compound	case	theory	remark	result
clean Si(001)-(2×1) surface, εxx = εyy = +1.5%	neutral Bi atom on Si's site, 2.44 nm² surface cell	r2SCAN+rVV10	this method missed its lab check; the reference's carrier lies at the surface, so it depends on that one's depth	segregation energy from the ninth atomic layer to the top atomic layer (negative if favourable) -2.14 eV; segregation energy from the ninth atomic layer to the second atomic layer (negative if favourable) -0.61 eV; segregation energy from the ninth atomic layer to the third atomic layer (between the dimer rows) (negative if favourable) -0.49 eV; segregation energy from the ninth atomic layer to the third atomic layer (under a dimer row) (negative if favourable) -0.17 eV; segregation energy from the ninth atomic layer to the fourth atomic layer (between the dimer rows) (negative if favourable) -0.42 eV; segregation energy from the ninth atomic layer to the fourth atomic layer (under a dimer row) (negative if favourable) -0.34 eV
phosphorus-doped γ-InSe, R3m, with P substituting for 2% of the Se atoms (3.4×10²⁰ /cm³)	bulk, neutral dopants in a periodic supercell, site with 3 In neighbors below the layer midplane (along z), pristine r2SCAN+rVV10 lattice constants, 3m site symmetry, SOC neglected	TASK on r2SCAN+rVV10 geometries	the same calculation in HSE06 missed its lab check; another form is close in energy, and other methods may prefer it	calculated change in the band gap on doping (between the host-like band edges) -0.063 eV